{"compound": "4H-SiC", "system": "As at the Si position (As_Si), 4H polytype, quasi-cubic (k) Si site, charge +1, no free-carrier scattering, 1e20 defects/cm³, averaged over directions", "method": "r²SCAN + T-matrix and Boltzmann transport", "remark": "this method missed its lab check on dopants that give free carriers; the defect's scattering is probably a little low", "phononic thermal conductivity kph at 200 K [W/(m·K)]": 398, "phononic thermal conductivity kph at 400 K [W/(m·K)]": 163, "phononic thermal conductivity kph at 600 K [W/(m·K)]": 108}
{"compound": "corundum-type Ga2O3", "system": "Sb at the Ga position (Sb_Ga), charge +2, no free-carrier scattering, 1e20 defects/cm³, averaged over directions", "method": "HSE06 (partly with r²SCAN force constants) + T-matrix and Boltzmann transport", "remark": "the same calculation in r2SCAN missed its lab check on dopants that give free carriers; the defect's scattering is probably a little low", "phononic thermal conductivity kph at 200 K [W/(m·K)]": 22.4, "phononic thermal conductivity kph at 400 K [W/(m·K)]": 10.1, "phononic thermal conductivity kph at 600 K [W/(m·K)]": 6.71}
{"compound": "zinc-blende GeSi", "space_group": "F-43m", "system": "Ga on Si's site, ordered model, charge -1, no free-carrier scattering, 1e20 defects/cm³", "method": "HSE06 (partly with r²SCAN force constants) + T-matrix and Boltzmann transport", "remark": "the same calculation in r2SCAN missed its lab check on dopants that give free carriers; the real, disordered material conducts heat much less well", "phononic thermal conductivity kph at 200 K [W/(m·K)]": 108, "phononic thermal conductivity kph at 400 K [W/(m·K)]": 59.1, "phononic thermal conductivity kph at 600 K [W/(m·K)]": 42.4}
{"compound": "ZnInGaO4", "space_group": "R3m, no. 160", "system": "Fe at the Ga position (Fe_Ga), ordered model, neutral, 5 unpaired electrons, 1e20 defects/cm³, averaged over directions", "method": "HSE06 (partly with r²SCAN force constants) + T-matrix and Boltzmann transport", "remark": "the same calculation in r2SCAN missed its lab check; leaves out scattering by the defect's spin or reorientation; the real, disordered material conducts heat much less well", "phononic thermal conductivity kph at 200 K [W/(m·K)]": 44.4, "phononic thermal conductivity kph at 400 K [W/(m·K)]": 17.7, "phononic thermal conductivity kph at 600 K [W/(m·K)]": 11.0}
{"compound": "InP", "system": "As at the In position (As_In), neutral, 1e20 defects/cm³", "method": "PBEsol (partly with r²SCAN force constants) + T-matrix and Boltzmann transport", "remark": "the same calculation in r2SCAN missed its lab check; from a small supercell, whose images affect the defect strongly", "phononic thermal conductivity kph at 200 K [W/(m·K)]": 20.1, "phononic thermal conductivity kph at 400 K [W/(m·K)]": 12.1, "phononic thermal conductivity kph at 600 K [W/(m·K)]": 8.61}
{"compound": "Si", "system": "substitutional Ta impurity (Ta_Si), neutral, 1 unpaired electron, 1e20 defects/cm³", "method": "r²SCAN + T-matrix and Boltzmann transport", "remark": "this method missed its lab check; leaves out scattering by the defect's spin or reorientation; rough, as its electronic state depends on the k-points; sensitive to a small gap between the defect's levels", "phononic thermal conductivity kph at 200 K [W/(m·K)]": 63.1, "phononic thermal conductivity kph at 400 K [W/(m·K)]": 41.0, "phononic thermal conductivity kph at 600 K [W/(m·K)]": 31.1}
{"compound": "c-BAs", "system": "vacant As lattice site, charge +1, no free-carrier scattering, 1e20 defects/cm³", "method": "PBEsol (partly with r²SCAN force constants) + T-matrix and Boltzmann transport", "remark": "the same calculation in r2SCAN missed its lab check on dopants that give free carriers; from a small supercell, whose images affect the defect strongly; a lower structure may have been missed; this charge state may not be the stable one", "phononic thermal conductivity kph at 200 K [W/(m·K)]": 125, "phononic thermal conductivity kph at 400 K [W/(m·K)]": 77.3, "phononic thermal conductivity kph at 600 K [W/(m·K)]": 61.4}
{"compound": "C", "space_group": "Fd-3m", "system": "Li on C's site, charge +1, 2 unpaired electrons, Li relaxed off the site, no free-carrier scattering, 1e20 defects/cm³", "method": "PBEsol (partly with r²SCAN force constants) + T-matrix and Boltzmann transport", "remark": "the same calculation in r2SCAN missed its lab check on dopants that give free carriers; leaves out scattering by the defect's spin or reorientation; from a small supercell, whose images affect the defect strongly; rough, as a distortion around the defect is nearly unstable", "phononic thermal conductivity kph at 200 K [W/(m·K)]": 1170, "phononic thermal conductivity kph at 400 K [W/(m·K)]": 495, "phononic thermal conductivity kph at 600 K [W/(m·K)]": 410}
{"compound": "α-Al2O3", "space_group": "R-3c", "system": "interstitial H, charge +1, no free-carrier scattering, 1e20 defects/cm³, averaged over directions", "method": "r²SCAN + T-matrix and Boltzmann transport", "remark": "this method missed its lab check on dopants that give free carriers; the defect's scattering is probably a little low", "phononic thermal conductivity kph at 200 K [W/(m·K)]": 67.3, "phononic thermal conductivity kph at 400 K [W/(m·K)]": 25.5, "phononic thermal conductivity kph at 600 K [W/(m·K)]": 16.4}
{"compound": "AlN", "system": "Se at the N position (Se_N), charge +1, no free-carrier scattering, 1e20 defects/cm³, averaged over directions", "method": "HSE06 (partly with r²SCAN force constants) + T-matrix and Boltzmann transport", "remark": "the same calculation in r2SCAN missed its lab check on dopants that give free carriers; the defect's scattering is probably a little low", "phononic thermal conductivity kph at 200 K [W/(m·K)]": 186, "phononic thermal conductivity kph at 400 K [W/(m·K)]": 104, "phononic thermal conductivity kph at 600 K [W/(m·K)]": 75.3}
{"compound": "MgO", "space_group": "Fm-3m", "system": "Sc on Mg's site, charge +1, no free-carrier scattering, 1e20 defects/cm³", "method": "PBEsol (partly with r²SCAN force constants) + T-matrix and Boltzmann transport", "remark": "the same calculation in r2SCAN missed its lab check on dopants that give free carriers; the defect's scattering is probably a little low", "phononic thermal conductivity kph at 200 K [W/(m·K)]": 75.1, "phononic thermal conductivity kph at 400 K [W/(m·K)]": 35.7, "phononic thermal conductivity kph at 600 K [W/(m·K)]": 22.7}